DFT results

- TlCdSb(010) in Pnma, 4.9 Å thick film: r²SCAN+SOC specific surface energy 0.35 J/m²
- Ta2NbIr in P4_2/mmc, neutral Ta-on-Ir antisite defect (Ta_Ir), 32-atom supercell, elemental reference states: r²SCAN+SOC defect formation energy 2.08 eV
- Sn2GeC in P-4m2: MACE-MPA-0 (machine-learned potential) volume 22.3 Å³/atom
- Al3PAs2(10-10) in P6_3mc, 3.4 Å thick film: r²SCAN+D3(BJ) conduction band minimum below the vacuum level 2.97 eV
- TaPtTe5 in Cmcm: vdW-DF density of states within about 0.4 eV of the Fermi energy 0.281 states/eV per atom
- Pb4SnSSe4(100) in I4/m, 9.5 Å thick film: GGA-PBEsol specific surface energy 0.35 J/m²
- Zr2I5Br in Amm2: r²SCAN (remark: doubtful: it includes the strain energy of another functional's geometry) enthalpy of formation -1.39 eV/atom
- Zr2Te in C2/m: vdW-DF3-opt1 density of states within about 0.4 eV of the Fermi energy 0.851 states/eV per atom
- Ti2MoAl3, slab cut parallel to the (100) plane, ~8 Å thick, indexed on the ordered crystal's axes: HSE computed band-gap energy 0.00 eV
- CaMgTi4O8 in Amm2: HISS (remark: doubtful) computed band-gap energy 1.46 eV
- Hf2Fe3Sn in P63/mmc, (10-10) surface, 8.8 Å film: GGA-PBEsol density of states within about 0.2 eV of the Fermi energy 0.847 states/eV per atom, near-EF spin polarization -21.45 %, maximum atom-resolved spin moment 2.340 μ_B
- ZrSn3S4Se4 in C2/m, I-for-S substitution (I_S) (next to 2 Sn and 1 Zr), 1 in every 8 substituted: HSE (remark: doubtful: it includes the strain energy of another functional's geometry) substitution energy E_sub 0.27 eV
- Ba2Bi2S5(110) in C2/m, 9.7 Å thick film: HISS+SOC ionization energy 4.36 eV
- B4PAs2Sb in Cm, S-for-As substitution (S_As) (site 1 of 2), 1 in every 12 substituted: HSE substitution energy E_sub 1.90 eV
- CuGeO3 in C2/m: r²SCAN+D3(BJ) (remark: not the ground state) enthalpy of formation -1.33 eV/atom
- Ca6Si2O in P2_1/c, Cd-for-Ca substitution (Cd_Ca) (site 1 of 3), 1 in every 24 substituted: HSE computed largest energy gap near the Fermi level 0.420 eV, computed gap between the highest occupied and lowest unoccupied levels 0.420 eV